First-principles data

Ce2NAs(11-20) surface [No. 166], 5.6 Å thick film
functional: r2SCAN
specific surface energy: 1.30 J/m2

orthorhombic PtSi, Pd-on-Pt substitution, 6.25% Pd doping, -2% biaxial strain in the (001) plane
functional: PBEsol
electronic DOS in a window of about ±0.4 eV centered on the Fermi energy: 0.247 states/eV per atom

ScTi2TaO8 [No. 82]
functional: PBE
average volume per atom: 10.6 Å³/atom

gamma-TiAl [No. 123], In-on-Al substitution, 1-in-16 replacement
functional: PBEsol
substitution energy: 0.44 eV

SnPbSi3Ge5 [No. 1]
functional: PBEsol
average volume per atom: 24.2 Å³/atom

RbF(001) surface [No. 225], 16.4 Å thick film
functional: HSE06@PBE
ionisation energy: 7.43 eV

SnSi7 [Cm], neutral Si vacancy (site 1 of 7), 32-atom cell, Si-rich
functional: PBE
remark: doubtful: it includes the strain energy of another functional's geometry
E_form: 2.59 eV

TiPtSi [Pnma], neutral Pt-on-Si antisite, 24-atom cell
functional: PBEsol
calculated electronic gap between occupied and empty levels: 0.000 eV

AlB6N7 [R3]
functional: HSE06@PBE
calculated widest band gap in the vicinity of the Fermi level: 5.240 eV
calculated electronic gap between occupied and empty levels: 5.240 eV

MnCr2S4 [No. 141], Zn-on-Mn substitution, 1-in-4 replacement
functional: LDA
unit cell dimension a: 6.914 Å
lattice parameter c: 9.772 Å
mean dopant-site bond length (CN = 4): 2.290 Å
relative change in volume per atom: 2.753 %

Sb4SeTe5(010) surface [No. 8], 8.5 Å thick film
functional: PBE+D3(BJ)
remark: doubtful: it includes the strain energy of another functional's geometry
specific surface energy: 0.57 J/m2

zinc-blende GaN(110) surface, 11.0 Å thick film
functional: PBE0@PBE
calculated Eg: 3.61 eV
expt.: bulk GaN (zincblende, F-43m): band gap = 3.3 eV (0 K)